r²SCAN+rVV10 predicts that Mo(CO)6 on Si(100)-(2×1) bearing an OH–H pair on every dimer in the same-side (non-alternating) arrangement along the row (coverage 0.85 per nm², intact) has an E$_{def}$,surf of 0.08 eV, an adsorbate distortion energy of 0.02 eV, an interaction energy between the distorted adsorbate and distorted surface of -0.57 eV and a change in nonlocal dispersion energy on adsorption of -0.40 eV.

r²SCAN+rVV10 gives Ta(NMe2)5 adsorbed on α-cristobalite SiO2(101) with 4.9 Si-CH3 per nm² (coverage 0.61 per nm², intact) an E$_{def}$,surf of 0.02 eV, an adsorbate distortion energy of 0.01 eV, an interaction energy between the distorted adsorbate and distorted surface of -0.64 eV and a change in nonlocal dispersion energy on adsorption of -0.51 eV.

r²SCAN+rVV10 predicts that acetylacetone (enol) adsorbed on fluorinated monoclinic HfO2(-111), with 18.3 F per nm² (molecularly adsorbed at 0.76 per nm²) (remark: the surface is metastable, as it has a lower form; a bond of the surface opens) has an E$_{def}$,surf of 2.22 eV, an adsorbate distortion energy of 1.13 eV, an interaction energy between the distorted adsorbate and distorted surface of -4.87 eV and a change in nonlocal dispersion energy on adsorption of -0.32 eV.

r²SCAN+rVV10 gives adsorption structure of GaCl$_3$ on bare, non-hydroxylated α-Al$_2$O$_3$(0001) (molecularly adsorbed at 0.73 per nm²) an E$_{def}$,surf of 2.21 eV, an adsorbate distortion energy of 3.02 eV, an interaction energy between the distorted adsorbate and distorted surface of -9.92 eV, a change in nonlocal dispersion energy on adsorption of -0.47 eV, a zero-point vibrational energy difference upon adsorption of 0.05 eV and a largest harmonic wavenumber of the adsorbed species of 394 cm^-1.